We ran DFT-r2SCAN on an O vacancy near the interface of SiO2 on relaxed Si0.25Ge0.75(001) (0.1 Å into the Si0.25Ge0.75 from interface 1, total charge 0, reaction: Si-Si + H2 → Si-H + H-Si) (remark: one path at one site in one model; the reactants have a lower arrangement; not checked against measurements) and found that its forward activation energy is 1.50 eV and its ΔE<sub>rxn</sub> is -0.18 eV.